Q: What does RPBE at r2SCAN's lattice give for the selenium–nitrogen complex (Se_Si–N_Si) in diamond cubic silicon (space group Fd3̄m, no. 227) (charge +1, C3v symmetry, local vibrational mode: the only one, 2-fold degenerate)?
A: The harmonic frequency calculated in the 64-atom host supercell is 665 1/cm.

Q: What does ωB97M-V//ωB97X-D3(BJ) give for dissociative ionization of gaseous Ru(OH)₄ to Ru(OH)₃⁺ + OH + 2e⁻ by electron impact (remark: not checked against measurements)?
A: The minimum energy thermochemically required for the reaction at 0 K is 11.40 eV.

Task: estimate the r2SCAN+rVV10 result for lanthanum and tantalum co-doped tetragonal-phase ZrO₂ (P42/nmc), at 6.25% and 6.25% of cation sites, respectively (clamped to the polar phase's (001) plane at +2% biaxial strain, in its own lowest orientation, one quasi-random Zr28La2Ta2O64 cell) (remark: the tetragonal cell is distorted, and is tetragonal only on average).
Answer: effective coordination number (ECN) of La 7.6, mean bond length at La sites 2.434 Å, effective coordination number (ECN) of Zr 6.0, mean bond length at Zr sites 2.136 Å, effective coordination number (ECN) of Ta 5.2 and mean bond length at Ta sites 1.961 Å

Task: estimate the ωB97M-V//ωB97X-D3(BJ) result for the loss of F⁻ from C₂F₅CH₂OH on gas-phase electron attachment to leave neutral CF₃CFCH₂OH (parent molecule: 2,2,3,3,3-pentafluoro-1-propanol) (remark: not checked against measurements).
Answer: minimum energy thermochemically required for the reaction at 0 K 1.73 eV

Task: estimate the r2SCAN + T-matrix and Boltzmann transport result for Al on Zr's site in monoclinic ZrO2 (space group P21/c) (charge -1, no free-carrier scattering, averaged over directions) (remark: this method missed its lab check on dopants that give free carriers; the defect's scattering is probably a little low; the host's anharmonic force constants fit less well than usual).
Answer: defect concentration at which κ_latt(300 K) is 10% below its defect-free value 7.9e+19 cm⁻³

Task: estimate the rev-vdW-DF2 result for CH₃C(CH₃)NCCH* → CH₃C(CH₂)NCCH* + H* on Co/Si-terminated CoSi(100).
Answer: C-H bond length in the transition state (breaking bond) 1.69 Å, abs(ν_imag) at the TS, rigid slab 558 1/cm, net Bader charge on the adsorbate in the activated complex -1.73 e and ΔE_ZPE‡ for the forward reaction -0.15 eV

Task: estimate the r2SCAN ΔSCF on r2SCAN+rVV10 geometries result for an F atom (in C5HF6O2; bonded to C; one of 6 alike) of reacted hexafluoroacetylacetone (enol) (split into C5HF6O2 (on Si) and H (on O)) on dried a-SiO₂ with strained, exposed Si atoms and 1.4 free OH groups per nm² (coverage 0.69 per nm²) (remark: its lab check passed, but had no case like this; one small patch, and a learned potential made the glass; the surface is metastable, as it has a lower form; other products may be lower).
Answer: F 1s core-electron binding energy (CEBE) from the adsorbate-free substrate's vacuum level on a scale anchored to one measured line 693.80 eV

Task: estimate the HSE06 on r2SCAN geometries result for an O atom (bonded to 1 Ga and 2 Zn at 1.78 to 1.96 Å) in amorphous In-Ga-Zn oxide (In:Ga:Zn = 2:1:2) (defect-free, quenched sample 2) (remark: such values missed their lab check; a learned potential made the glass).
Answer: NQCC C_Q for ¹⁷O 5.49 MHz

Q: What does r²SCAN give for cobalt replacing germanium at the Shockley partial of 30° character in germanium (space group Fd3̄m, no. 227) (Burgers vector 1/6⟨112⟩, line along ⟨110⟩, glide plane (111), core structure: glide set, with its core atoms paired along the line, one defect per 16.1 Å of line) (remark: this method missed its lab check in Si)?
A: The Eb to the dislocation (Eb > 0 attractive), EF at midgap, q_core = -1, q_bulk = -2 is 0.66 eV and the Eb to the dislocation (q = -1, Eb > 0 attractive) is 0.60 eV.

Q: What does r2SCAN on r2SCAN+rVV10 geometries give for a Cl atom (in Cl3Hf; bonded to Hf, and to Mo of the surface) of the adsorbed product of the step HfCl4 → HfCl3* + Cl* on Mo(110), with half a layer of O in threefold hollows (2×1) (coverage 0.89 per nm²) (remark: the product may have lower forms)?
A: The Bader atomic charge q(Cl) in the electronic ground state is -0.62 e, the Cl Bader charge (core-hole state, incl. hole charge) is -0.03 e and the number of electrons gained by the adsorbate on core-hole formation from Bader analysis, which overestimates the charge transfer is 0.53.

Q: What does RPBE on r2SCAN+rVV10 geometries give for one Rh atom on free-standing graphene with a four-atom hole (one C and its three neighbours) whose 6 rim atoms each carry one H (remark: not checked against measurements; leaving the opening costs more)?
A: The trans-sheet penetration energy barrier measured from the as-landed position is 0.41 eV.

Q: What does DD-PBE0 on HSE06 geometries give for the hydrogen–hydrogen complex (Hᵢ–Hᵢ) in alpha-alumina (space group R3̄c, no. 167) (charge +1, spin 1/2, about C1 symmetry, nucleus: Al with 6 O at 1.90 to 1.93 Å and 1 H at 1.98 Å, 1.98 Å from the atom with the most spin) (remark: this charge is never the stable one; the isotropic part lacks core polarization)?
A: The a_iso(²⁷Al) is -23.4 MHz and the axial part b of the aluminum-27 hyperfine interaction (A∥ = A_iso + 2b) is 1.22 MHz.

Task: estimate the r2SCAN+rVV10 result for the reaction Ga* + 3 HCl(g) + 2 PMe3(g) → Ga vacancy holding 3 H + GaCl3(PMe3)2(g) at a top Ga atom (originally bonded to 3 O) on bare β-Ga2O3(010) (1.37 nm² cell) (remark: not checked against measurements; the surface is metastable, as it has a lower form).
Answer: net reaction energy per atom removed -6.37 eV

Q: What does r2SCAN+rVV10 give for the etch step (*Ge)SiF3 + F(g) → *Ge• + SiF4(g) (F• breaking the last Si-Ge back bond, from the Si side; once the site has reacted with 2 F2) on Si0.5Ge0.5(100)-(2×1), with one F on each dimer atom (at a site where one Si atom starts bonded to F at 1.56, F at 1.59, F at 1.59, Ge at 2.36 Å, 1.22 nm² cell) (remark: this method missed its lab check on barriers; no saddle was found; one random arrangement of the alloy; semilocal DFT tends to lower or remove radicals' barriers)?
A: The ΔE‡ relative to the initial state is 0.00 eV.

Task: estimate the RPBE//r2SCAN+rVV10 result for the etch step CHF3(g) → CHF2 (on 1 Cu) + F (on 3 Cu) (CHF3 breaking its C-F bond) on pristine Cu(100) surface (1.01 nm² cell) (remark: not checked against measurements).
Answer: energy barrier from the adsorbed state 1.69 eV, transition-state energy relative to the separated reactants 1.89 eV, activation energy of the reverse reaction 0.97 eV and highest overall barrier between any state and a later state on the energy profile 1.89 eV

Q: What does r2SCAN ΔSCF give for an O atom (neighbours Ga at 1.88 Å (which has 4 O), In at 2.12 Å (5 O), In at 2.20 Å (6 O); 3.09 Å from the defect) at an O vacancy holding one H (charge -1; as H on metal; the missing O was bonded to 1 In and 2 Ga; nearest metals Ga at 1.6 Å, In at 2.3 Å, Ga at 2.6 Å, Zn at 3.5 Å and Ga at 3.5 Å) in low-density a-InGaZnO₄ (ρ = 5.53 g/cm³) (remark: not checked against measurements; a learned potential made the glass; metals trap two of the electrons, and in HSE06 such forms are almost never as stable as charge +1; includes a lasting rearrangement of the glass; without the cell's charged background, about 0.2 eV higher per unit of positive charge)?
A: The O 1s chemical shift in binding energy, referenced to the average of all O sites in the defect-free film is -0.10 eV.

Task: estimate the r2SCAN+rVV10 result for polar orthorhombic (Pca21) HfO2 with Al on 6.25% of the cation sites and Ta on 6.25% of the cation sites ((001) film at -2% biaxial strain, one quasi-random Hf28Al2Ta2O64 cell, single domain, axis 1 the long one and 3 along the polarization as counted from fluorite) (remark: not checked against measurements).
Answer: stress-form piezoelectric constant (e33) -0.83 C m⁻², stress-form piezoelectric constant (e31) -1.28 C m⁻², stress-form piezoelectric constant (e32) -1.55 C m⁻², stress-form piezoelectric constant (e15) -0.18 C m⁻² and stress-form piezoelectric constant (e24) 0.66 C m⁻²

Q: What does harmonic transition-state theory on optB88-vdW//rev-vdW-DF2 give for the surface step TaBr₂* + H* ⟶ TaBr* + HBr* on Al₃Ta(110) terminated by Al (remark: the same calculation in rev-vdW-DF2 missed its lab check on barriers)?
A: The log10 k_fwd (s⁻¹ per site, unit coverages) at 200 °C is -6.5, the log10 k_fwd (s⁻¹ per site, unit coverages) at 300 °C is -3.0, the log10 k_fwd (s⁻¹ per site, unit coverages) at 400 °C is -0.5 and the log10 of the reverse reaction rate per site in s⁻¹ at unit coverages and 300 °C is 12.3.

Task: estimate the rev-vdW-DF2//r2SCAN+rVV10 result for butanethiol adsorbed on aminated monoclinic HfO2(001), with 3.8 bridging NH2 and 3.8 bridging OH per nm² (1.06 nm² cell) (remark: not checked against measurements; the slab has a lower form).
Answer: energy change on adsorption of the intact molecule (negative if bound) -0.69 eV

Task: estimate the r2SCAN + spin-orbit coupling + Boltzmann transport with a constant mean free path result for L12 ScIn₃ (r2SCAN structure) (remark: the same calculation in r2SCAN missed its lab check).
Answer: low-field ordinary Hall constant at 295 K (positive if hole-like) -1.55 ×10⁻¹⁰ m³/C

Task: estimate the HSE06 on r2SCAN geometries result for an In atom (bonded to 5 O; 3.80 Å from the defect) at an O vacancy (charge 0; the missing O was bonded to 1 In and 3 Zn; nearest metals In at 1.5 Å, Zn at 1.7 Å, Zn at 2.4 Å, Zn at 2.4 Å and In at 3.4 Å) in amorphous In-Zn oxide (In:Zn = 1:1) (remark: such values missed their lab check, which had only other elements; a learned potential made the glass).
Answer: quadrupole coupling constant C_Q of ¹¹⁵In -144 MHz

Q: What does RPBE//r2SCAN+rVV10 give for the etch step *NbCl + *Cl → NbCl2(g) (the Nb is an adatom, and takes Cl from the terrace) on Nb(110) + 3.3 Cl nm⁻² (terrace) (1.23 nm² cell) (remark: not checked against measurements; its electronic state is in doubt; the saddle may be that of another motion)?
A: The kinetic barrier is 0.38 eV and the reverse barrier from the adsorbed products is 0.14 eV.

Q: What does rev-vdW-DF2 give for InCl₃ on (1×1)-H/Ru(0001), H at fcc sites (coverage 0.99 per nm², intact)?
A: The shortest adsorbate–surface In–Ru distance is 2.94 Å.

Q: What does scalar-relativistic r2SCAN give for an isolated neutral La–Au atom pair (lowest electronic state found, positive if the Au end is positive)?
A: The μ at 0.9 Å separation is 2.15 D, the μ at 1 Å separation is -0.32 D, the μ at 1.1 Å separation is -3.33 D, the μ at 1.2 Å separation is -5.08 D, the μ at 1.3 Å separation is -6.25 D and the μ at 1.4 Å separation is -7.01 D.